Computed values

1. SnSb2Te4 [R-3m], 2D sheet, 2 layers: r²SCAN+rVV10 E_vac − E_VBM 4.8 eV
2. 1T-PtSe2, 2D sheet, 1 layer: DFT (LDA) E_vac − E_VBM 5.9 eV
3. BiSbS3 [R3m], 2D sheet, 2 layers: PBE+D3(BJ) (remark: doubtful) E_vac − E_VBM 5.8 eV
4. RbKGeF6 [P3m1], (11-20) surface, 11.7 Å film: DFT-PBE E_vac − E_VBM 7.8 eV
5. Al2PSb [P3m1], (11-20) surface, 6.1 Å film: HSE06@PBE E_vac − E_VBM 5.5 eV
6. tetragonal SnF2, (001) slab, 12.4 Å film: DFT (LDA) E_vac − E_VBM 5.9 eV
7. rock salt NaF, (001) slab, 9.3 Å film: revPBE+D3(BJ) E_vac − E_VBM 6.7 eV
8. SnGeS2Se2 [P2/m], 2D sheet, 1 layer: r²SCAN+D3(BJ) E_vac − E_VBM 6.1 eV
9. Mo3Se2S4, sheet: r²SCAN+rVV10 E_vac − E_VBM 5.9 eV
10. Al4P3As [Cm], (010) slab, 5.9 Å film: HSE06@PBE E_vac − E_VBM 6.0 eV
11. PbBr2, 2D sheet: DFT (r2SCAN) E_vac − E_VBM 7.4 eV
12. InTe [I4/mcm], (101) slab, 5.4 Å film: DFT-PBEsol E_vac − E_VBM 4.7 eV